## tetragonal CrTa3 (P4/mmm, no. 123)
PET-OMat-S (machine-learned potential) results
lowest optical phonon at the zone centre (negative if imaginary): 91.48 cm⁻¹